Within rVV10, KNaBeGeCl₆ (R3, #146) is found to have a theoretical E_gap of 4.16 eV.

Li₂BaGeSTeSe₂ (Cm, #8) (on the lattice of Li2BaSiSTeSe2) was studied in HSE06, where its theoretical E_gap equals 1.98 eV.